{"compound": "rhombohedral V4Cr", "space_group": "#166", "system": "applied [11-20]–[0001] shear of +2.25%", "method": "r²SCAN", "nearest-neighbor distance averaged over all atoms [Å]": 2.499, "shortest V–neighbor distance in the first coordination shell [Å]": 2.484, "longest V bond length in the first coordination shell [Å]": 2.958}
{"compound": "La2NiP2", "space_group": "I4/mmm", "system": "+3% biaxial strain in the (100) plane, other dimensions held", "method": "r²SCAN", "nearest-neighbor distance averaged over all atoms [Å]": 2.465, "shortest La–neighbor distance in the first coordination shell [Å]": 2.925, "longest La bond length in the first coordination shell [Å]": 3.030}
{"compound": "tetragonal Ba2IrH5", "space_group": "#107", "system": "keeping the Sr2IrH5 lattice", "method": "r²SCAN", "nearest-neighbor distance averaged over all atoms [Å]": 1.948, "average nearest-neighbor distance at the 10-coordinate Ba site [Å]": 2.714}
{"compound": "fluorite-type CoSi2", "system": "+3% (110) biaxial strain, out-of-plane dimension fixed", "method": "r²SCAN", "nearest-neighbor distance averaged over all atoms [Å]": 2.339, "shortest Si–neighbor distance in the first coordination shell [Å]": 2.339, "longest Si bond length in the first coordination shell [Å]": 2.356}
{"compound": "Hg5S3SeTe", "space_group": "R3m", "system": "on the lattice of Cd5S3SeTe", "method": "r²SCAN", "nearest-neighbor distance averaged over all atoms [Å]": 2.592, "average nearest-neighbor distance at the 4-coordinate Hg site [Å]": 2.630}
{"compound": "2H-WSe2", "space_group": "#194", "system": "applied [11-20]–[0001] shear of +1.5%", "method": "HSE06+D3", "nearest-neighbor distance averaged over all atoms [Å]": 2.514, "shortest W–neighbor distance in the first coordination shell [Å]": 2.514, "longest W bond length in the first coordination shell [Å]": 2.515}
{"compound": "orthorhombic KTlGeCl5Br", "space_group": "#44", "system": "keeping the RbTlGeCl5Br lattice", "method": "r²SCAN", "nearest-neighbor distance averaged over all atoms [Å]": 2.599, "average nearest-neighbor distance at the 12-coordinate K site [Å]": 3.542}
{"compound": "cubic Ba2CrSbO6", "space_group": "#225", "system": "+1.5% (111) biaxial strain, out-of-plane dimension fixed", "method": "HSE", "nearest-neighbor distance averaged over all atoms [Å]": 2.181, "shortest Ba–neighbor distance in the first coordination shell [Å]": 2.856, "longest Ba bond length in the first coordination shell [Å]": 2.885}
{"compound": "monoclinic Sc4SnO8", "space_group": "#12", "system": "keeping the Ga4SnO8 lattice", "method": "r²SCAN", "nearest-neighbor distance averaged over all atoms [Å]": 1.987, "average distance from the Sc site to its first coordination shell [Å]": 2.063}
{"compound": "Na2ZrO3", "space_group": "C2/c", "system": "on the lattice of Na2TiO3", "method": "r²SCAN", "nearest-neighbor distance averaged over all atoms [Å]": 2.032, "average nearest-neighbor distance at the 5-coordinate Zr site [Å]": 2.024}
{"compound": "zinc-blende BeSe", "space_group": "F-43m", "system": "+3% biaxial strain in the (001) plane, other dimensions held", "method": "r²SCAN", "nearest-neighbor distance averaged over all atoms [Å]": 2.282, "shortest Be–neighbor distance in the first coordination shell [Å]": 2.282, "longest Be bond length in the first coordination shell [Å]": 2.282}
{"compound": "tetragonal HfSi3C4", "space_group": "#115", "system": "keeping the TiSi3C4 lattice", "method": "r²SCAN", "nearest-neighbor distance averaged over all atoms [Å]": 1.899, "average nearest-neighbor distance at the 4-coordinate Hf site [Å]": 2.089}
{"compound": "rhombohedral BSe", "space_group": "#166", "system": "+2% (0001) biaxial strain, out-of-plane dimension fixed", "method": "r²SCAN+D3(BJ)", "nearest-neighbor distance averaged over all atoms [Å]": 1.899, "shortest Se–neighbor distance in the first coordination shell [Å]": 2.118, "longest Se bond length in the first coordination shell [Å]": 2.118}
{"compound": "NaCeS2", "space_group": "R-3m", "system": "on the lattice of NaCeSe2", "method": "GGA-PBEsol", "nearest-neighbor distance averaged over all atoms [Å]": 2.931, "average nearest-neighbor distance at the 6-coordinate S site [Å]": 2.992}
{"compound": "monoclinic RuAsTe", "space_group": "#14", "system": "applied [100]–[010] shear of +3.6%", "method": "HSE", "nearest-neighbor distance averaged over all atoms [Å]": 2.485, "shortest Te–neighbor distance in the first coordination shell [Å]": 2.619, "longest Te bond length in the first coordination shell [Å]": 2.693}
{"compound": "LaPd4Zn", "space_group": "Cmmm", "system": "-4.5% biaxial strain in the (100) plane, other dimensions held", "method": "r²SCAN", "nearest-neighbor distance averaged over all atoms [Å]": 2.566, "shortest Zn–neighbor distance in the first coordination shell [Å]": 2.507, "longest Zn bond length in the first coordination shell [Å]": 2.530}